crystal & case & theory & remark & base-10 logarithm of the uptake rate on Mo(110) relative to SiO$_2$ at 150 °C & base-10 logarithm of the uptake rate on Mo(110) relative to SiO$_2$ at 250 °C \\
\hline
clean Mo(110) compared with amorphous SiO$_2$ with an OH density of 4.1 nm⁻² & initial uptake of bis(tert-butylimido)bis(dimethylamido)molybdenum after the inhibitor butylphosphonic acid (100 Pa; a full layer wherever it stays), precursor at 10 Pa & transition-state theory on optB88-vdW//r²SCAN+rVV10 (no better than guessing on published processes) & r2SCAN+rVV10 missed its lab check on sticking probabilities; first steps on ideal surfaces, not a film's selectivity; one patch of a glass that a learned potential made; the slab has a lower form; this approach missed its lab check on selectivity; uptake on Mo(110) is rough; uptake on SiO2 is rough & -52.0 & -43.8 \\